Simulation summary

We ran PBE+D3(BJ) on Bi<sub>2</sub>Sb<sub>2</sub>Se<sub>3</sub>S<sub>3</sub> (space group Cm) (remark: doubtful: the gap is so narrow that the bands may be crossed or inverted) and found that its calculated band gap is 0.14 eV.
We ran DFT (PBE) on In<sub>2</sub>AlGaP<sub>3</sub>As (space group Cm) and found that its arithmetic mean of the Voigt and Reuss shear moduli is 36.80 GPa, its polycrystalline Young's modulus (Hill) is 92.96 GPa, its energy of mixing ΔE<sub>mix</sub> (reference states: In<sub>2</sub>Ga<sub>2</sub>P<sub>3</sub>As and In<sub>2</sub>Al<sub>2</sub>P<sub>3</sub>As, both in space group Cmm2) is 0.933 meV per atom, its ν (Hill average) is 0.263, its Vickers hardness H<sub>V</sub> from an empirical formula is 5.557 GPa and its longitudinal wave speed c<sub>L</sub> in a polycrystal is 5.195 km/s.